Relaxed structures from a DFT study of interstitial N at the threading edge (a-type) dislocation in AlN (P63mc)

They can include metastable forms and reference structures, such as a clean host or a free molecule. Learned potentials proposed many of the starting structures, and made any amorphous part.

The defect in the perfect supercell (Al336N337, charge -2, net moment 1 μB), relaxed in r2SCAN:
673
Lattice="17.088 -18.8346 0 20.1949 18.8346 0 0 0 9.9566" pbc="T T T"
Al 32.429 -0.782 0.11
N 33.934 -1.65 0.283
N 17.108 -17.02 1.848
N 15.528 12.535 1.848
N 15.535 -14.343 1.873
N 18.648 -14.339 1.876
N 21.754 -14.342 1.883
N 10.872 -11.65 1.885
N 13.982 -11.652 1.882
N 17.089 -11.654 1.881
N 20.197 -11.653 1.883
N 23.303 -11.654 1.885
N 9.322 -8.963 1.888
N 12.429 -8.963 1.887
N 15.536 -8.964 1.886
N 18.641 -8.965 1.886
N 21.748 -8.965 1.886
N 24.854 -8.966 1.884
N 7.773 -6.275 1.888
N 10.878 -6.274 1.889
N 13.983 -6.274 1.888
N 17.088 -6.275 1.888
N 20.193 -6.276 1.887
N 23.298 -6.276 1.886
N 26.404 -6.277 1.882
N 29.511 -6.277 1.873
N 6.228 -3.584 1.888
N 9.329 -3.583 1.889
N 12.432 -3.584 1.889
N 15.535 -3.585 1.889
N 18.639 -3.585 1.889
N 21.743 -3.586 1.888
N 24.846 -3.586 1.885
N 27.949 -3.584 1.879
N 31.057 -3.572 1.854
N 1.623 -0.877 1.886
N 4.691 -0.889 1.887
N 7.783 -0.891 1.888
N 10.882 -0.892 1.889
N 13.983 -0.894 1.889
N 17.086 -0.895 1.889
N 20.188 -0.895 1.889
N 23.287 -0.894 1.887
N 26.379 -0.89 1.884
N 29.452 -0.886 1.879
N 35.832 -0.866 1.914
N 3.122 1.807 1.881
N 6.225 1.802 1.886
N 9.327 1.8 1.888
N 12.43 1.797 1.889
N 15.533 1.796 1.889
N 18.637 1.795 1.889
N 21.741 1.796 1.889
N 24.842 1.799 1.888
N 27.941 1.807 1.888
N 31.03 1.846 1.879
N 34.16 1.8 1.854
N 7.771 4.491 1.886
N 10.876 4.488 1.887
N 13.98 4.486 1.887
N 17.085 4.484 1.888
N 20.191 4.483 1.889
N 23.297 4.484 1.889
N 26.399 4.493 1.888
N 29.498 4.509 1.884
N 32.617 4.498 1.879
N 9.321 7.179 1.885
N 12.426 7.176 1.884
N 15.532 7.172 1.884
N 18.64 7.169 1.886
N 21.75 7.167 1.888
N 24.853 7.177 1.888
N 27.956 7.187 1.887
N 20.205 9.843 1.887
N 10.872 9.868 1.881
N 13.977 9.861 1.877
N 17.086 9.853 1.881
N 23.307 9.861 1.887
N 26.41 9.87 1.888
N 18.662 12.493 1.886
N 21.76 12.544 1.884
N 24.864 12.557 1.887
N 17.115 15.149 1.914
N 20.231 15.23 1.86
N 23.323 15.249 1.884
N 32.432 -0.784 2.026
Al 34.148 -1.774 2.217
Al 35.743 0.902 2.421
Al 15.54 14.342 2.421
Al 18.675 14.318 2.428
Al 20.243 17.034 2.428
Al 13.981 -15.253 2.456
Al 17.09 -15.251 2.457
Al 20.195 -15.245 2.47
Al 12.428 -12.553 2.472
Al 15.534 -12.56 2.468
Al 18.641 -12.557 2.47
Al 21.749 -12.554 2.473
Al 10.874 -9.862 2.476
Al 13.982 -9.866 2.475
Al 17.088 -9.867 2.474
Al 20.195 -9.865 2.474
Al 23.303 -9.863 2.474
Al 26.411 -9.86 2.473
Al 9.321 -7.171 2.478
Al 12.428 -7.173 2.478
Al 15.535 -7.175 2.477
Al 18.641 -7.175 2.476
Al 21.748 -7.173 2.476
Al 24.857 -7.172 2.474
Al 27.967 -7.168 2.468
Al 4.664 -4.48 2.475
Al 7.77 -4.481 2.478
Al 10.876 -4.482 2.479
Al 13.982 -4.483 2.479
Al 17.087 -4.483 2.478
Al 20.193 -4.483 2.477
Al 23.3 -4.483 2.475
Al 26.408 -4.482 2.471
Al 29.523 -4.477 2.455
Al 3.129 -1.79 2.483
Al 6.225 -1.79 2.479
Al 9.326 -1.79 2.479
Al 12.429 -1.791 2.479
Al 15.534 -1.791 2.479
Al 18.638 -1.792 2.479
Al 21.742 -1.792 2.478
Al 24.842 -1.792 2.476
Al 27.933 -1.791 2.475
Al 30.999 -1.792 2.509
Al 1.555 0.897 2.465
Al 4.663 0.9 2.473
Al 7.769 0.901 2.477
Al 10.875 0.901 2.478
Al 13.981 0.901 2.479
Al 17.086 0.9 2.479
Al 20.191 0.9 2.478
Al 23.295 0.9 2.478
Al 26.4 0.902 2.476
Al 29.507 0.905 2.47
Al 32.589 0.962 2.509
Al 6.214 3.591 2.474
Al 9.321 3.592 2.476
Al 12.427 3.592 2.477
Al 15.533 3.592 2.477
Al 18.639 3.592 2.478
Al 21.745 3.591 2.478
Al 24.851 3.592 2.478
Al 27.956 3.596 2.476
Al 31.054 3.615 2.475
Al 7.768 6.283 2.475
Al 10.875 6.284 2.475
Al 13.981 6.284 2.475
Al 17.087 6.283 2.475
Al 20.193 6.282 2.477
Al 23.301 6.28 2.478
Al 26.406 6.285 2.478
Al 29.51 6.292 2.476
Al 12.43 8.975 2.47
Al 15.535 8.974 2.47
Al 18.642 8.972 2.473
Al 21.753 8.966 2.479
Al 24.855 8.973 2.478
Al 27.96 8.977 2.478
Al 20.206 11.646 2.483
Al 13.987 11.665 2.457
Al 17.091 11.665 2.465
Al 23.304 11.662 2.475
Al 26.409 11.665 2.478
Al 21.756 14.35 2.469
N 34.163 -1.783 4.256
N 35.729 0.962 4.302
N 15.48 14.324 4.302
N 18.686 14.327 4.315
N 20.241 17.02 4.315
N 13.977 -15.226 4.358
N 17.094 -15.23 4.358
N 20.199 -15.24 4.37
N 21.75 -12.551 4.373
N 12.425 -12.544 4.372
N 15.535 -12.546 4.368
N 18.644 -12.548 4.37
N 10.874 -9.858 4.376
N 13.982 -9.859 4.374
N 17.089 -9.86 4.374
N 20.195 -9.861 4.374
N 23.301 -9.862 4.374
N 26.407 -9.863 4.373
N 9.325 -7.17 4.378
N 12.43 -7.171 4.377
N 15.535 -7.171 4.377
N 18.641 -7.172 4.376
N 21.746 -7.172 4.375
N 24.851 -7.173 4.373
N 27.956 -7.175 4.368
N 4.673 -4.483 4.375
N 7.775 -4.481 4.378
N 10.879 -4.481 4.378
N 13.983 -4.481 4.378
N 17.087 -4.482 4.378
N 20.191 -4.483 4.377
N 23.295 -4.483 4.375
N 26.398 -4.483 4.371
N 29.497 -4.486 4.358
N 3.126 -1.791 4.38
N 6.227 -1.79 4.378
N 9.328 -1.79 4.378
N 12.431 -1.791 4.379
N 15.534 -1.792 4.379
N 18.637 -1.792 4.378
N 21.74 -1.792 4.378
N 24.841 -1.792 4.376
N 27.938 -1.79 4.375
N 31.021 -1.804 4.394
N 1.556 0.903 4.366
N 4.668 0.903 4.372
N 7.773 0.902 4.377
N 10.877 0.901 4.378
N 13.981 0.899 4.378
N 17.085 0.898 4.378
N 20.19 0.898 4.378
N 23.294 0.899 4.377
N 26.397 0.902 4.376
N 29.504 0.906 4.372
N 32.611 0.948 4.394
N 6.218 3.593 4.374
N 9.323 3.592 4.376
N 12.428 3.59 4.377
N 15.533 3.589 4.377
N 18.638 3.588 4.378
N 21.744 3.589 4.378
N 24.849 3.591 4.377
N 27.954 3.597 4.376
N 31.057 3.609 4.375
N 7.768 6.283 4.375
N 10.873 6.281 4.375
N 13.98 6.279 4.375
N 17.086 6.278 4.375
N 20.193 6.277 4.377
N 23.301 6.278 4.378
N 26.406 6.284 4.377
N 29.511 6.292 4.376
N 12.424 8.968 4.37
N 15.533 8.968 4.37
N 18.642 8.967 4.373
N 21.753 8.964 4.378
N 24.858 8.97 4.377
N 27.963 8.976 4.377
N 20.205 11.65 4.381
N 13.972 11.652 4.358
N 17.087 11.661 4.366
N 23.311 11.657 4.375
N 26.414 11.663 4.377
N 21.768 14.344 4.37
Al 35.752 -0.879 4.771
Al 17.086 15.225 4.771
Al 17.083 -17.04 4.945
Al 32.626 -0.895 4.868
Al 15.534 12.566 4.945
Al 15.535 -14.351 4.95
Al 18.64 -14.35 4.957
Al 21.746 -14.35 4.962
Al 10.873 -11.655 4.964
Al 13.981 -11.659 4.961
Al 17.088 -11.66 4.96
Al 20.194 -11.659 4.962
Al 23.302 -11.657 4.963
Al 9.32 -8.964 4.966
Al 12.428 -8.967 4.965
Al 15.535 -8.969 4.964
Al 18.641 -8.969 4.964
Al 21.748 -8.967 4.964
Al 24.856 -8.965 4.963
Al 7.767 -6.274 4.967
Al 10.875 -6.275 4.967
Al 13.981 -6.277 4.967
Al 17.088 -6.277 4.966
Al 20.194 -6.277 4.966
Al 23.302 -6.276 4.964
Al 26.41 -6.274 4.96
Al 29.519 -6.273 4.95
Al 6.214 -3.583 4.967
Al 9.322 -3.584 4.968
Al 12.428 -3.585 4.968
Al 15.534 -3.585 4.968
Al 18.64 -3.586 4.967
Al 21.746 -3.586 4.966
Al 24.853 -3.585 4.964
Al 27.961 -3.585 4.958
Al 31.068 -3.595 4.95
Al 1.539 -0.908 4.973
Al 4.66 -0.894 4.968
Al 7.769 -0.893 4.967
Al 10.875 -0.893 4.968
Al 13.981 -0.893 4.968
Al 17.086 -0.894 4.968
Al 20.191 -0.894 4.968
Al 23.295 -0.894 4.967
Al 26.399 -0.893 4.965
Al 29.501 -0.891 4.972
Al 3.1 1.79 4.959
Al 6.212 1.796 4.964
Al 9.32 1.798 4.966
Al 12.427 1.799 4.967
Al 15.533 1.799 4.968
Al 18.639 1.798 4.968
Al 21.744 1.798 4.968
Al 24.85 1.798 4.966
Al 27.958 1.799 4.963
Al 31.059 1.808 4.972
Al 34.185 1.804 4.95
Al 7.767 4.488 4.965
Al 10.874 4.489 4.965
Al 13.981 4.49 4.966
Al 17.086 4.491 4.966
Al 20.192 4.49 4.967
Al 23.299 4.488 4.968
Al 26.404 4.49 4.966
Al 29.509 4.495 4.965
Al 32.623 4.488 4.958
Al 9.321 7.18 4.963
Al 12.428 7.181 4.963
Al 15.535 7.184 4.963
Al 18.64 7.183 4.965
Al 21.747 7.179 4.967
Al 24.853 7.181 4.967
Al 27.958 7.183 4.966
Al 10.876 9.871 4.96
Al 13.982 9.873 4.957
Al 17.09 9.88 4.959
Al 20.195 9.872 4.968
Al 23.3 9.872 4.967
Al 26.407 9.872 4.967
Al 18.647 12.581 4.974
Al 21.748 12.563 4.966
Al 24.853 12.562 4.966
Al 20.192 15.253 4.954
Al 23.3 15.251 4.966
N 35.788 -0.806 6.62
N 17.041 15.157 6.62
N 17.098 -17.02 6.844
N 31.055 -3.585 6.848
N 32.637 -0.902 6.808
N 34.17 1.809 6.848
N 15.524 12.544 6.844
N 20.194 15.252 6.85
N 15.533 -14.342 6.852
N 18.645 -14.341 6.857
N 21.752 -14.345 6.861
N 10.873 -11.652 6.864
N 13.981 -11.653 6.861
N 17.088 -11.654 6.86
N 20.196 -11.654 6.862
N 23.303 -11.655 6.863
N 9.322 -8.964 6.866
N 12.429 -8.964 6.865
N 15.535 -8.965 6.864
N 18.641 -8.965 6.864
N 21.748 -8.965 6.864
N 24.854 -8.966 6.863
N 7.772 -6.274 6.867
N 10.877 -6.274 6.867
N 13.983 -6.274 6.867
N 17.088 -6.275 6.866
N 20.193 -6.276 6.866
N 23.299 -6.276 6.864
N 26.404 -6.276 6.86
N 29.51 -6.276 6.852
N 6.222 -3.584 6.866
N 9.327 -3.584 6.867
N 12.431 -3.584 6.868
N 15.535 -3.585 6.868
N 18.639 -3.585 6.867
N 21.744 -3.585 6.866
N 24.848 -3.585 6.864
N 27.954 -3.584 6.858
N 1.538 -0.905 6.867
N 4.669 -0.892 6.864
N 7.775 -0.892 6.866
N 10.879 -0.892 6.867
N 13.983 -0.894 6.868
N 17.086 -0.894 6.868
N 20.189 -0.895 6.867
N 23.292 -0.894 6.866
N 26.395 -0.891 6.863
N 29.501 -0.884 6.864
N 3.113 1.798 6.856
N 6.22 1.799 6.864
N 9.325 1.799 6.866
N 12.429 1.798 6.867
N 15.533 1.796 6.867
N 18.638 1.796 6.867
N 21.742 1.796 6.867
N 24.845 1.798 6.866
N 27.949 1.803 6.863
N 31.053 1.804 6.864
N 7.77 4.49 6.864
N 10.875 4.488 6.865
N 13.98 4.487 6.865
N 17.086 4.486 6.866
N 20.191 4.485 6.867
N 23.297 4.486 6.867
N 26.401 4.491 6.866
N 29.506 4.496 6.863
N 32.619 4.494 6.858
N 9.321 7.179 6.863
N 12.426 7.177 6.863
N 15.533 7.176 6.862
N 18.64 7.174 6.864
N 21.747 7.174 6.866
N 24.853 7.178 6.867
N 27.958 7.183 6.866
N 10.872 9.868 6.86
N 13.977 9.864 6.857
N 17.089 9.865 6.857
N 20.196 9.864 6.864
N 23.304 9.866 6.866
N 26.41 9.87 6.866
N 18.643 12.581 6.867
N 21.754 12.556 6.862
N 24.86 12.559 6.865
N 23.31 15.249 6.862
Al 34.27 -1.844 7.114
Al 13.981 -15.253 7.446
Al 17.087 -15.251 7.441
Al 20.192 -15.251 7.447
Al 15.534 -12.56 7.447
Al 18.641 -12.558 7.449
Al 27.967 -7.167 7.447
Al 29.523 -4.476 7.446
Al 27.959 -1.79 7.448
Al 31.09 -1.784 7.427
Al 1.544 0.88 7.438
Al 32.627 0.878 7.428
Al 35.731 0.876 7.393
Al 31.067 3.592 7.448
Al 12.43 8.976 7.449
Al 15.538 8.98 7.447
Al 13.986 11.668 7.441
Al 17.101 11.683 7.438
Al 15.556 14.366 7.393
Al 21.731 14.365 7.446
Al 12.427 -12.557 7.451
Al 21.748 -12.556 7.451
Al 10.874 -9.863 7.455
Al 13.981 -9.866 7.453
Al 17.087 -9.867 7.452
Al 20.195 -9.865 7.453
Al 23.303 -9.863 7.453
Al 26.411 -9.86 7.452
Al 9.32 -7.171 7.456
Al 12.428 -7.173 7.456
Al 15.534 -7.175 7.455
Al 18.641 -7.175 7.455
Al 21.748 -7.173 7.454
Al 24.857 -7.171 7.452
Al 4.655 -4.477 7.455
Al 7.766 -4.48 7.456
Al 10.875 -4.481 7.457
Al 13.981 -4.483 7.457
Al 17.087 -4.483 7.457
Al 20.194 -4.483 7.456
Al 23.301 -4.482 7.454
Al 26.411 -4.48 7.45
Al 3.086 -1.788 7.451
Al 6.211 -1.79 7.454
Al 9.322 -1.79 7.456
Al 12.428 -1.791 7.457
Al 15.534 -1.791 7.457
Al 18.639 -1.792 7.457
Al 21.744 -1.791 7.456
Al 24.85 -1.791 7.453
Al 4.656 0.897 7.451
Al 7.767 0.9 7.455
Al 10.874 0.901 7.456
Al 13.98 0.901 7.457
Al 17.086 0.901 7.457
Al 20.191 0.9 7.457
Al 23.297 0.9 7.456
Al 26.404 0.901 7.454
Al 29.51 0.903 7.455
Al 6.213 3.59 7.452
Al 9.32 3.592 7.454
Al 12.427 3.593 7.455
Al 15.533 3.593 7.455
Al 18.639 3.592 7.456
Al 21.745 3.592 7.456
Al 24.852 3.592 7.455
Al 27.958 3.593 7.454
Al 7.768 6.282 7.453
Al 10.875 6.284 7.453
Al 13.982 6.286 7.453
Al 17.087 6.286 7.453
Al 20.193 6.284 7.455
Al 23.299 6.283 7.456
Al 26.406 6.284 7.455
Al 29.513 6.285 7.453
Al 18.642 8.98 7.452
Al 21.746 8.976 7.454
Al 24.853 8.975 7.456
Al 27.96 8.975 7.456
Al 20.183 11.683 7.451
Al 23.296 11.668 7.455
Al 26.406 11.666 7.456
Al 18.588 14.467 7.511
Al 20.071 17.035 7.511
N 17.995 16.521 8.622
N 13.977 -15.252 9.344
N 17.087 -15.25 9.339
N 20.203 -15.235 9.346
N 15.534 -12.555 9.348
N 18.642 -12.553 9.349
N 27.963 -7.169 9.347
N 26.403 -4.482 9.35
N 29.52 -4.473 9.344
N 3.171 -1.791 9.347
N 27.925 -1.792 9.344
N 31.004 -1.761 9.327
N 1.58 0.915 9.338
N 32.565 0.942 9.327
N 35.723 0.856 9.301
N 31.052 3.622 9.344
N 12.427 8.973 9.349
N 15.53 8.963 9.347
N 17.089 11.634 9.338
N 20.227 11.611 9.348
N 13.985 11.668 9.339
N 21.788 14.332 9.341
N 15.569 14.383 9.301
N 12.427 -12.549 9.35
N 21.751 -12.549 9.351
N 10.876 -9.859 9.354
N 13.982 -9.862 9.353
N 17.088 -9.863 9.352
N 20.195 -9.862 9.353
N 23.302 -9.861 9.353
N 26.409 -9.861 9.351
N 9.326 -7.171 9.356
N 12.431 -7.171 9.355
N 15.535 -7.172 9.355
N 18.641 -7.173 9.355
N 21.746 -7.173 9.354
N 24.853 -7.172 9.352
N 4.68 -4.485 9.354
N 7.779 -4.482 9.355
N 10.88 -4.481 9.356
N 13.983 -4.482 9.357
N 17.087 -4.483 9.356
N 20.191 -4.483 9.355
N 23.296 -4.483 9.354
N 6.242 -1.79 9.353
N 9.333 -1.791 9.355
N 12.433 -1.791 9.357
N 15.535 -1.792 9.357
N 18.637 -1.793 9.357
N 21.739 -1.793 9.355
N 24.837 -1.793 9.352
N 4.676 0.907 9.352
N 7.777 0.903 9.355
N 10.879 0.901 9.356
N 13.982 0.899 9.357
N 17.085 0.898 9.357
N 20.189 0.898 9.356
N 23.292 0.899 9.355
N 26.393 0.903 9.354
N 29.488 0.915 9.356
N 6.22 3.596 9.352
N 9.324 3.593 9.354
N 12.428 3.59 9.355
N 15.532 3.588 9.355
N 18.638 3.587 9.356
N 21.744 3.587 9.356
N 24.849 3.59 9.355
N 27.951 3.6 9.354
N 7.769 6.284 9.353
N 10.875 6.283 9.353
N 13.978 6.278 9.352
N 17.085 6.275 9.353
N 20.194 6.274 9.355
N 23.304 6.274 9.355
N 26.406 6.284 9.355
N 29.51 6.295 9.352
N 18.642 8.958 9.353
N 21.761 8.951 9.353
N 24.86 8.968 9.355
N 27.963 8.977 9.355
N 23.316 11.652 9.354
N 26.417 11.662 9.355
N 18.714 14.216 9.403
N 20.351 17.052 9.403
Al 17.077 -17.077 9.906
Al 15.532 -14.365 9.93
Al 18.636 -14.359 9.933
Al 21.748 -14.346 9.94
Al 10.875 -11.657 9.941
Al 13.982 -11.662 9.939
Al 17.086 -11.665 9.938
Al 20.193 -11.661 9.94
Al 23.302 -11.656 9.942
Al 9.321 -8.965 9.944
Al 12.429 -8.968 9.943
Al 15.535 -8.97 9.942
Al 18.641 -8.97 9.942
Al 21.748 -8.968 9.942
Al 24.857 -8.964 9.941
Al 7.768 -6.274 9.945
Al 10.876 -6.276 9.945
Al 13.982 -6.277 9.945
Al 17.088 -6.278 9.945
Al 20.194 -6.278 9.944
Al 23.303 -6.276 9.942
Al 26.413 -6.273 9.938
Al 29.529 -6.263 9.929
Al 6.219 -3.583 9.943
Al 9.324 -3.584 9.945
Al 12.429 -3.585 9.946
Al 15.535 -3.586 9.946
Al 18.64 -3.586 9.945
Al 21.746 -3.586 9.944
Al 24.855 -3.586 9.941
Al 27.968 -3.583 9.935
Al 31.109 -3.556 9.909
Al 35.698 -1.013 9.889
Al 4.686 -0.893 9.942
Al 7.778 -0.892 9.945
Al 10.878 -0.893 9.946
Al 13.982 -0.893 9.946
Al 17.086 -0.894 9.946
Al 20.19 -0.895 9.946
Al 23.293 -0.894 9.944
Al 26.39 -0.893 9.942
Al 29.469 -0.889 9.935
Al 34.172 1.748 9.909
Al 3.111 1.802 9.937
Al 6.218 1.799 9.943
Al 9.323 1.799 9.945
Al 12.428 1.799 9.945
Al 15.533 1.798 9.946
Al 18.638 1.797 9.946
Al 21.743 1.797 9.946
Al 24.847 1.798 9.945
Al 27.947 1.805 9.946
Al 31.041 1.834 9.935
Al 7.768 4.49 9.943
Al 10.875 4.491 9.944
Al 13.98 4.49 9.944
Al 17.086 4.489 9.945
Al 20.192 4.487 9.945
Al 23.299 4.486 9.946
Al 26.402 4.492 9.945
Al 29.505 4.502 9.942
Al 32.625 4.481 9.935
Al 9.322 7.182 9.942
Al 12.429 7.184 9.941
Al 15.533 7.18 9.941
Al 18.64 7.176 9.943
Al 21.75 7.172 9.945
Al 24.853 7.18 9.945
Al 27.958 7.185 9.944
Al 20.206 9.849 9.943
Al 10.879 9.875 9.938
Al 13.988 9.882 9.933
Al 17.085 9.865 9.937
Al 23.303 9.867 9.943
Al 26.407 9.872 9.944
Al 15.563 12.591 9.906
Al 21.749 12.555 9.936
Al 24.856 12.561 9.942
Al 20.212 15.242 9.916
Al 17.176 15.339 9.889
Al 23.308 15.254 9.936
Al 1.625 -0.881 9.95
Al 18.666 12.493 9.951
